{"formula": "Rb2TlUCl8", "sg": "P2/m", "xc": "r²SCAN+U shifted to the HSE06 gap", "refractive index at long wavelengths": 1.72, "electronic permittivity": 2.96, "refractive index at 589 nm": 1.81, "birefringence at long wavelengths": 0.085, "birefringence at 589 nm": 0.099, "onset of direct absorption at 1 per μm [eV]": 1.47}
{"formula": "TiNi", "sg": "P-3", "xc": "r2SCAN", "states at the Fermi level per eV per atom of its element (Ti 3d)": 0.82, "states at the Fermi level per eV per atom of its element (Ni 3d)": 0.37}
{"formula": "ordered Mg0.5Zn0.5Te", "sg": "Pmc2_1", "xc": "r²SCAN+rVV10", "mean electron mass [m_e]": 0.19}
{"formula": "orthorhombic Sr2ScGaO5", "xc": "r2SCAN", "bulk modulus [GPa]": 123}